Calculated properties

r2SCAN run on Zr3Re5Os (R-3), (0001) surface finished: surface energy = 2.9 J m-2
r2SCAN run on TbPdTl (No. 189) finished: E_form = -0.7 eV atom⁻¹
r2SCAN run on LiMgHf2B6 (P21/m) finished: modulus of rigidity (G) = 66 GPa, tensile modulus = 168 GPa
r2SCAN run on Mg3N2 (R-3) finished: modulus of rigidity (G) = 55 GPa, tensile modulus = 139 GPa
r2SCAN run on IrPtZn₂ (No. 225) finished: net magnetization = 0.0 μB/atom
r2SCAN+rVV10 run on CsTaW₃Se₂S₆ (No. 194) finished: volume per atom = 25 Å^3/atom
r2SCAN+rVV10 run on Ti₂Tc₂O₁₁ (No. 166) finished: B0 = 44 GPa
r2SCAN run on CuP2O6 (C2/c) finished: maximum local magnetic moment = 0.72 Bohr magnetons, μ_0M_s = 0.00 T, magnetic energy difference ΔE = E_other − EFM (lowest-energy other order) = -4 meV per magnetic atom
r2SCAN run on PdB (Cmcm), (130) surface finished: surface energy = 1.1 J m-2
r2SCAN+U ΔSCF, scaled to measurement run on CaMgW₂O₈ (No. 14) finished: estimated position of the lowest-energy 4f–5d absorption of trivalent cerium = 3.66 eV
r2SCAN run on CuNO₃ (copper(I) nitrate) (No. 167) finished: E_form = -0.3 eV atom⁻¹
r2SCANh run on Li₁₁AgZr₄Nb₄Te₈O₄₈ (No. 1) finished: net magnetization = 0.0 μB/atom
r2SCAN+rVV10 run on LiGdAg15In15Se16S16 (P2) finished: crystallographic density Dx = 5.31 g/cm3, energy relative to competing phases = 27 meV/atom, E_coh = 3.50 eV atom⁻¹
r2SCAN run on Ti₄N₃ (No. 12) finished: modulus of rigidity (G) = 134 GPa, tensile modulus = 337 GPa
r2SCAN run on Gd4Pt2N (Fd-3m) finished: maximum local magnetic moment = 7.25 Bohr magnetons, μ_0M_s = 2.35 T, absolute value of the spin polarization at EF = 1 %, magnetic energy difference ΔE = E_other − EFM (lowest-energy other order) = 31 meV per magnetic atom
r2SCAN+rVV10 run on 3R-niobium disulfide finished: crystallographic density Dx = 4.41 g/cm3, energy relative to competing phases = -2 meV/atom, E_coh = 5.51 eV atom⁻¹ [lab value: density = 4.4 g/cm³ (rhombohedral, 298 K); NbS2 (phase not stated): cohesive energy = 5.68 eV per atom]
r2SCAN run on YSc₃O₆ (No. 206) finished: net magnetization = 0.0 μB/atom
r2SCAN+rVV10 run on K₂ZnTe₂ (No. 72) finished: crystallographic density Dx = 3.81 g/cm3, energy relative to competing phases = -51 meV/atom, E_coh = 2.74 eV atom⁻¹
r2SCAN+rVV10 run on Zn₂InAl₃Se₈ (No. 1) finished: B0 = 42 GPa
r2SCAN+rVV10 run on La3SnN (Pm-3m) finished: B0 = 77 GPa
r2SCAN run on MgZrTa2O8 (C2/c) finished: net magnetization = 0.0 μB/atom
r2SCAN+rVV10 run on NbTe2I2 (P-1) finished: computed electronic band gap = 0.6 eV
r2SCAN run on (0 0 1)-oriented WNiB surface (No. 62), spin-restricted finished: work function = 5.0 eV
r2SCAN run on (1 0 1)-oriented CaZnO₂ surface (No. 62) finished: surface energy = 1.0 J m-2
r2SCAN+rVV10 run on Bi₃Sb₂Br₁₅ (No. 36) finished: crystallographic density Dx = 5.45 g/cm3, energy relative to competing phases = 11 meV/atom, E_coh = 2.52 eV atom⁻¹
PBEsol run on nickeline (nickel arsenide) (No. 194), (10-12) face, spin-restricted finished: work function = 5.0 eV
r2SCAN run on Mo3IrPtB3 (R3m), (0001) surface finished: surface energy = 1.6 J m-2
r2SCAN run on In5Os(BO3)6 (P-1) finished: volume per atom = 10 Å^3/atom
r2SCAN run on ReAlSi (P4/nmm), (110) surface finished: surface energy = 2.4 J m-2
r2SCAN run on (1 0 1)-oriented Sc₂GeSe surface (No. 141) finished: surface energy = 0.9 J m-2
r2SCAN run on Ba₃HfTi₂N₆ (No. 64) finished: computed electronic band gap = 1.5 eV
r2SCAN run on ScP2O2N3 (P21/c), (10-2) surface finished: surface energy = 1.4 J m-2